| formula | symmetry | system | method | remark | surface energy [J/m²] |
|---|---|---|---|---|---|
| MoPt2-type Pt2V(001) surface | No. 71 | d_slab = 16.8 Å | DFT-PBE | - | 2.2 |
| Pt2LaGeSi(100) surface | No. 129 | d_slab = 4.4 Å | PW91 | doubtful: it includes the strain energy of another functional's geometry | 1.2 |
| CuPtHf2(110) surface | No. 123 | d_slab = 9.4 Å | DFT-PBEsol | doubtful: it includes the strain energy of another functional's geometry | 1.8 |
| Cd3SSe2(010) surface | No. 44 | d_slab = 19.1 Å | DFT-r2SCAN | doubtful: it includes the strain energy of another functional's geometry | 0.4 |
| hexagonal Na3Sb(10-10) surface | - | d_slab = 9.3 Å | PET-OMat-S (machine-learned potential) | - | 0.6 |
| ordered Mg0.5Zn0.5O(100) surface | No. 65 | d_slab = 15.7 Å | rigid-ion Morse (force field) | - | 2.9 |
| rutile SnO2(100) surface | No. 136 | d_slab = 9.7 Å | SevenNet-l3i5 (machine-learned potential) | - | 1.1 |
| ZrTiGe2 | R-3m | (11-20) surface, 5.7 Å film | revPBE | doubtful: it includes the strain energy of another functional's geometry | 1.6 |